We ran DFT-r2SCAN on B3AlN3As (space group Amm2) (at 1.5 GPa) and found that its density of states within about 0.2 eV of the Fermi level is 0.094 states/eV per atom. We ran DFT-HSE06 on ZrRuC (space group P-62m) and found that its calculated band gap is 0.0 eV. When Cu2InO4 (space group I4_1/a) is calculated with DFT-r2SCAN, the calculated band gap is 0.0 eV. When Hf2TiSe6 (space group C2/m) is calculated with r2SCAN+rVV10 (remark: without LO-TO splitting), the highest zone-center phonon is 267 cm⁻¹.